First-principles data

Compound, System, Theory, Remark, Reaction energy (electronic) [eV], "Gibbs reaction energy at 200 °C, all gases at 1 bar each [eV]", "Gibbs reaction energy at 300 °C, all gases at 1 bar each [eV]", "Gibbs reaction energy at 400 °C, all gases at 1 bar each [eV]"
the reaction Mo((CH3)3CN)2Cl2(g) + 8 O2(g) → Mo(s) + 8 CO(g) + N2(g) + 2 HCl(g) + 8 H2O(g), -, optB88-vdW//rev-vdW-DF2, "this method missed its lab check, putting depositions too far uphill", -20.54, -28.50, -30.02, -31.53
reaction Ru(Me-amd)2(CO)2(g) + 3 HCHO(g) → Ru(s) + 2 C2H4(g) + 4 HCN(g) + 5 CO(g) + 6 H2(g), "Me-amd: N,N'-dimethylacetamidinate", optB88-vdW//rev-vdW-DF2, "this method missed its lab check, putting depositions too far uphill", 10.71, 0.31, -1.49, -3.29
reaction Rh(CH2CHCH2)(CO)2(g) + 1/2 H2(g) → Rh(s) + CH3CHCH2(g) + 2 CO(g), -, RPBE//rev-vdW-DF2, "this method missed its lab check, putting depositions too far uphill", 0.76, -0.31, -0.53, -0.74
reaction IrH(PF3)4(g) + 23/2 H2(g) → Ir(s) + 4 PH3(g) + 12 HF(g), -, r²SCAN+rVV10//rev-vdW-DF2, "this method missed its lab check, putting depositions too far uphill", 8.63, 5.75, 5.00, 4.27